DFT results

GaSb (110) contacted by Nb6C5 | r²SCAN with HSE06 band edges (remark: this method failed its lab check) | electron barrier 0.37 eV | hole barrier 0.17 eV
LaZn on GaN(10-10) | r²SCAN | interface energy 0.15 J/m²
BaMg2Sb2 (0001) grown on YOF (0001) | r²SCAN+rVV10 with HSE06 band edges | valence offset (film less substrate) 4.30 eV | conduction offset (film less substrate) -1.20 eV
Pa-3 RuTe2(100) on Fm-3m KBr(100) | r²SCAN+rVV10 with HSE06 band edges | valence offset (film less substrate) 1.56 eV | conduction offset (film less substrate) -3.26 eV
ScAlN2 (010) [wurtzite (10-10)]/KO (110) interface | r²SCAN+rVV10 | work of separation 1.78 J/m² | shortest distance across 2.25 Å | interface dipole 2.60 eV
diamond (001) contacted by ZrOs | r²SCAN with HSE06 band edges (remark: this method failed its lab check) | electron barrier 4.50 eV | hole barrier 0.80 eV
tetragonal BaTiO3 (100)/As2Te3 (100) interface | r²SCAN+rVV10 | work of separation 0.31 J/m² | shortest distance across 2.87 Å | interface dipole 0.51 eV
Be-doped Ru | r²SCAN | slope of the stacking-fault energy -30.327 mJ/m² per at.% | stacking-fault energy of the pure metal 702.062 mJ/m² | volume added per dissolved atom -2.924 Å³
amorphous Si0.6B0.4O1.8 in contact with 1L-WS2 | dielectric-dependent PBE0 (remark: a learned potential made the glass; this method failed its lab check) | theoretical insulator gap 10.394 eV
HfZn2 on 4H-SiC(000-1) | r²SCAN | interface energy 1.18 J/m²
CdP2 (100)/TlF (100) interface | r²SCAN+rVV10 | work of separation 0.43 J/m² | shortest distance across 3.21 Å | interface dipole 0.37 eV
CuZn (110) deposited on Al-ended LiAlO2 (101) | r²SCAN+rVV10 (remark: this method failed a lab check: a work of adhesion's change between two substrates) | work of separation 1.20 J/m² | work of adhesion (at most twice the metal's surface energy) 1.20 J/m² | contact angle 105 degrees